Simulation summary

DFT-PBEsol predicts that MgCd3Zn2S6 (10-10) (P31m, #157) (d_slab = 12.0 Å) has an ionization potential of 6.18 eV.

DFT-r2SCAN gives the (100) surface of KCd2F5 (Immm) (7.0 Å film) an ionization potential of 7.38 eV.

DFT (LDA) predicts that ordered In0.5Ga0.25Al0.25Te (100) (I-42m, #121) (d_slab = 16.6 Å) (remark: doubtful: the cells may differ in a second way, such as a distortion that only some of them made, so their differences needn't come from the stated change) has an ionization potential of 5.31 eV.

r2SCAN+D3(BJ)-ATM gives KCNSe (010) (P21/c, #14) (d_slab = 7.5 Å) an ionization potential of 5.72 eV.

r2SCAN+D4 predicts that the (11-20) surface of CdZn2S3 (R3m) (5.8 Å film) has an ionization potential of 6.32 eV.

r2SCAN+D3(BJ) gives a film, in (11-20) orientation, of ordered Mg0.5Hg0.5I (thickness t ≈ 8 Å (ordered-cell indices), Cl substitution at the outermost I sites) an ionization potential of 5.39 eV.

DFT-PBEsol predicts that TbSeO3Cl (010) (Pnma, #62) (d_slab = 3.5 Å) has an ionization potential of 5.15 eV.

DFT-PBEsol predicts that In2AlNP2 (010) (Imm2, #44) (d_slab = 9.8 Å) has an ionization potential of 4.54 eV.

optB88-vdW gives LiSeAsS (010) (Cm, #8) (d_slab = 13.2 Å) an ionization potential of 5.26 eV.

DFT-r2SCAN gives LaAuAsH (11-20) (P3m1, #156) (d_slab = 10.8 Å) an ionization potential of 4.10 eV.

HISS+SOC gives the (110) surface of Ba2SeTe (P4/mmm) (16.9 Å film) an ionization potential of 4.85 eV.

SCAN predicts that Zn2SiO4 (101) (I-42m, #121) (d_slab = 4.0 Å) has an ionization potential of 7.17 eV.